amorphous SiO2 dried to 1.4 free OH per nm², with strained Si atoms exposed, reaction MoCl5 → MoCl4* + Cl* at a full inhibitor layer of aniline (bound by aniline → C6H6N* + H*; 1.4 per nm²), in-plane cell area 1.45 nm², pressure of the gas 10 Pa by transition-state theory on r²SCAN+rVV10 (remark: not checked against measurements; one patch of a glass that a learned potential made; the product can fall back, so it assumes a further step that takes 1 s; the slab has a lower form; with estimated vibrations) -> log10 of the net rate per site in s⁻¹ at 250 °C, for this reaction in the absence of competing ones -5.9, log10 of the net rate per site in s⁻¹ at 400 °C, for this reaction in the absence of competing ones -7.6, log10 of the net rate per site in s⁻¹ at 550 °C, for this reaction in the absence of competing ones -8.6
amorphous In-Ga-Zn oxide (In:Ga:Zn = 2:1:1), O atom (bonded to 2 In, 1 Ga and 1 Zn at 1.88 to 2.31 Å), defect-free, quenched sample 6 by HSE06 on r²SCAN geometries (remark: such values missed their lab check; a learned potential made the glass) -> ¹⁷O quadrupolar coupling constant C_Q 2.73 MHz